Compound & Space group & System & measured & Method & Remark & Electron effective mass [m_e] \\
\hline
rhombohedral Na$_{2}$BiSbO$_{6}$ & #146 & -1% (0001) biaxial strain & - & r²SCAN & - & 0.46 \\
monoclinic Y$_{6}$ScGaN$_{8}$ & #10 & - & - & r²SCAN & doubtful & 0.24 \\
rhombohedral In$_{2}$GaAlO$_{6}$ & #146 & - & - & PBEsol & - & 0.21 \\
trigonal PbSiN$_{2}$ & #156 & +1% (0001) biaxial strain & - & PBE+rVV10L & doubtful & 0.59 \\
zinc-blende GeC & F-43m & - & - & LDA & - & 0.32 \\
tetragonal ordered Mg$_{0.2}$Zn$_{0.8}$O & #119 & +3% (110) biaxial strain & - & WC & - & 0.19 \\
YScAl2N4 & Pmm2 & -3% uniaxial strain along [100] & - & r2SCAN+rVV10 & - & 0.36 \\
monoclinic Ga$_{3}$InAlN$_{5}$ & #8 & - & - & r²SCAN & - & 0.28 \\
rhombohedral Cs$_{4}$CdNi$_{3}$F$_{12}$ & #166 & +3.6% (0001) biaxial strain & - & WC & - & 6.17 \\
rhombohedral Y$_{2}$OSeTe & #160 & - & - & PBE & - & 0.46 \\
rhombohedral Cd$_{2}$Zn$_{3}$S$_{3}$Se$_{2}$ & #160 & - & - & PBE & - & 0.11 \\
InGaAlP3 & P3m1 & - & - & PBE & - & 0.13 \\
monoclinic TiWO$_{5}$ & #5 & - & - & mBJ & doubtful & 2.14 \\
rhombohedral KYS$_{2}$ & #166 & +0.5% uniaxial strain parallel to [11$\bar{2}$0] & - & PBEsol & doubtful & 0.55 \\
tetragonal ordered NaCl$_{0.75}$Br$_{0.25}$ & #139 & - & - & PW91 & - & 0.38 \\
beta-Si3N4 & P63/m & +2% biaxial strain in the (10-10) plane, other dimensions held & Si3N4 (amorphous): electron mass 0.5 m_e (film, approximate value) & PBE & - & 0.49 \\